{"compound": "HgI", "space_group": "Fm-3m", "method": "rev-vdW-DF2", "density of states N(E) averaged over approximately EF ± 0.2 eV [states/eV per atom]": 0.626, "mean Fermi velocity ⟨vF⟩ [10⁵ m/s]": 6.502, "energy per atom referenced to the I4/mmm structure [meV per atom]": 145.6}
{"compound": "PtNi3SiGe3", "space_group": "Pm, no. 6", "system": "(001) plane strained biaxially by -3%", "method": "PBE", "density of states N(E) averaged over approximately EF ± 0.2 eV [states/eV per atom]": 0.347, "ΔE vs. the undeformed cell [meV per atom]": 19.70, "average in-plane normal stress (+ tensile, − compressive) [GPa]": -7.143}
{"compound": "ZrWC2", "space_group": "R-3m, no. 166", "method": "vdW-DF-C09", "density of states N(E) averaged over approximately EF ± 0.2 eV [states/eV per atom]": 0.283, "mean Fermi velocity ⟨vF⟩ [10⁵ m/s]": 6.016}
{"compound": "Nb4V2C3", "space_group": "C2/m", "method": "PBEsol", "density of states N(E) averaged over approximately EF ± 0.2 eV [states/eV per atom]": 0.574}
{"compound": "LaInAs", "space_group": "I41md, no. 109", "method": "LDA", "density of states N(E) averaged over approximately EF ± 0.2 eV [states/eV per atom]": 0.412}
{"compound": "TiS2", "space_group": "P-3m1, no. 164", "method": "PBE", "density of states N(E) averaged over approximately EF ± 0.2 eV [states/eV per atom]": 0.179, "mean Fermi velocity ⟨vF⟩ [10⁵ m/s]": 3.311}
{"compound": "AlB2-type CaSi2", "method": "PBEsol", "density of states N(E) averaged over approximately EF ± 0.2 eV [states/eV per atom]": 0.523, "elastic stiffness constant C11 [GPa]": 86.96, "elastic stiffness constant C12 [GPa]": 97.78, "elastic stiffness constant C13 [GPa]": 30.82, "elastic stiffness constant C33 [GPa]": 81.84, "elastic stiffness constant C44 [GPa]": 45.34}
{"compound": "ordered Na0.5Li0.5AlSe2", "space_group": "P4/mmm, no. 123", "system": "using the NaLiSc2Se4 cell parameters", "method": "MS2", "density of states N(E) averaged over approximately EF ± 0.2 eV [states/eV per atom]": 0.347}
{"compound": "HfZr3N4", "space_group": "Pm-3m", "method": "WC", "density of states N(E) averaged over approximately EF ± 0.2 eV [states/eV per atom]": 0.320}
{"compound": "ordered SnSi1.5Ge0.5C2", "space_group": "R3m, no. 160", "system": "(0001) plane strained biaxially by -0.5%", "method": "PBEsol", "density of states N(E) averaged over approximately EF ± 0.2 eV [states/eV per atom]": 0.110, "ΔE vs. the undeformed cell [meV per atom]": 0.772, "average in-plane normal stress (+ tensile, − compressive) [GPa]": -1.608}
{"compound": "AlMoCo2", "space_group": "Cmmm", "method": "AM05", "density of states N(E) averaged over approximately EF ± 0.2 eV [states/eV per atom]": 0.799, "mean Fermi velocity ⟨vF⟩ [10⁵ m/s]": 2.742}
{"compound": "ThSb2", "space_group": "P4/nmm, no. 129", "method": "WC", "density of states N(E) averaged over approximately EF ± 0.2 eV [states/eV per atom]": 0.390}